Calculated properties

| crystal | case | method | remark | result |
|---|---|---|---|---|
| CHCHC(CHC)CHCH adsorbed on Ni(111) | - | r2SCAN+rVV10//rev-vdW-DF2 | the same calculation in rev-vdW-DF2 missed its lab check | formation energy with CH4(g) and H2(g) as reference states 8.35 eV |
| atomic C adsorbed on Ru(0001) precovered with 9.8 O per nm² | 1.02 nm² cell | optB88-vdW//rev-vdW-DF2 | the same calculation in rev-vdW-DF2 missed its lab check on clean surfaces | formation energy with CH4(g) and H2(g) as reference states 2.52 eV; ΔE_ads relative to the clean surface (positive = weaker adsorption) 1.36 eV |
| Al(N(CH3)2)Br* on Al/Sc-terminated Al3Sc(111) | - | optB88-vdW//rev-vdW-DF2 | the same calculation in rev-vdW-DF2 missed its lab check | E_form (ref. Al(s), HBr(g), CH4(g), NH3(g), H2(g)) -1.19 eV |
| CHNC on the (111) surface of molybdenum | - | rev-vdW-DF2 | this method missed its lab check | E_form (ref. CH4(g), NH3(g), H2(g)) 2.14 eV |
| CN on Si-terminated CoSi2(111) | - | rev-vdW-DF2 | this method missed its lab check | E_form (ref. CH4(g), NH3(g), H2(g)) 2.51 eV |
| Rh(C2H4)F5 on the (111) surface of rhodium | - | RPBE//rev-vdW-DF2 | the same calculation in rev-vdW-DF2 missed its lab check; some starts fell apart, so it may be short-lived | ΔE_f [Rh(s), CH4(g), HF(g), H2(g) reference] 4.99 eV |
| a-InGaZnO (In:Ga:Zn = 1:1:2) with one O atom replaced by F | at an O site originally bonded to Zn at 1.97 Å, Zn at 2.07 Å, In at 2.13 Å, In at 2.29 Å, Fermi level at the conduction band minimum, against ½F2 and ½O2 | HISS | a learned potential made the glass; not checked against measurements; one site in one model | energy of formation for charge state +1 -0.61 eV |
| cyclo[CH(SiCl2)CHCHCHCH] adsorbed on Si-terminated tetragonal MoSi2(112) | - | rev-vdW-DF2 | this method missed its lab check; the surface itself rearranges | formation energy (gas-phase reference states: HCl, SiH4, CH4, H2) 1.99 eV |
| O vacancy near the (11-20)-oriented 4H-SiC/SiO2 interface | 4.7 Å into the amorphous SiO2 from interface 2, at a site bonded to 2 Si, Fermi level at the VBM of 4H-SiC, against O2 molecules | DFT-r2SCAN | one site in one model; not checked against measurements | formation energy for a defect charge of +1 5.75 eV; formation energy for a defect charge of 0 5.44 eV |
| BC on Al-terminated Al3Ta(110) | - | RPBE//rev-vdW-DF2 | the same calculation in rev-vdW-DF2 missed its lab check | E_form (ref. BH3(g), CH4(g), H2(g)) 1.99 eV |
| surface-bound Mo(NH2)(PF3)5 on (001)-oriented, Mo/N-terminated beta-phase Mo2N | - | optB88-vdW//rev-vdW-DF2 | the same calculation in rev-vdW-DF2 missed its lab check | E_form (ref. Mo(s), HF(g), PH3(g), NH3(g), H2(g)) -12.36 eV |
| cyclo[C(CCH2)CCCHCH](ads) on NiSi(111), Ni/Si-terminated | - | r2SCAN+rVV10//rev-vdW-DF2 | the same calculation in rev-vdW-DF2 missed its lab check | formation energy with CH4(g) and H2(g) as reference states 8.70 eV |
| CH3CH(CH2)CH3 on Al-terminated RuAl(100) | - | RPBE//rev-vdW-DF2 | the same calculation in rev-vdW-DF2 missed its lab check | formation energy with CH4(g) and H2(g) as reference states 2.91 eV |
| one H atom captured in an O vacancy in a-InGaZnO_x (In:Ga:Zn = 1:3:6) | mean over sites, Fermi level at the conduction band minimum, against ½O2 and ½H2 | HSE06 (relaxed in HSE06) | a learned potential made the glass; not checked against measurements; some of its traps are shallow in r2SCAN, and may ionise in a larger cell | energy of formation for charge state -1 4.32 eV |
| oxygen vacancy in amorphous In–Ga–Zn–O (In:Ga:Zn = 3:1:1) | mean over sites, Fermi level at the conduction band minimum, against ½O2 | DFT-r2SCAN | a learned potential made the glass; not checked against measurements | energy of formation for charge state +2 2.54 eV |
| fluorine-on-oxygen substitutional defect in InGaZnO4 (amorphous, low density, 5.53 g/cm³) | at an O site originally bonded to Ga at 1.90 Å, Zn at 2.02 Å, In at 2.11 Å, Zn at 2.12 Å, Fermi level at the conduction band minimum, against ½F2 and ½O2 | DFT-r2SCAN | a learned potential made the glass; not checked against measurements; one site in one model; in a larger cell the conduction band may take its electrons; the ion has left its site, so it's more like an interstitial near a neutral vacancy; includes a lasting rearrangement of the glass | energy of formation for charge state -1 0.31 eV |